A surface Zr atom (bonded to 6 O, and to O of the adsorbate; 1.8 Å below the adsorbate-free surface's top heavy atom) beside reacted acetylacetone (enol) (split into C5H7O2 (on Zr) and H (on O)) on hydroxylated monoclinic ZrO2(-111), with 4.5 bridging OH per nm² (coverage 0.75 per nm²) was studied in r2SCAN ΔSCF on r2SCAN+rVV10 geometries (remark: its lab check passed, but had no case like this; its calibration, in a metal, may not carry over; other products may be lower; less sure for a transition metal in a compound), where its Zr 3d5/2 core-level binding energy (CLBE, from the surface's pre-adsorption vacuum level, aligned to one measured peak) equals 186.22 eV.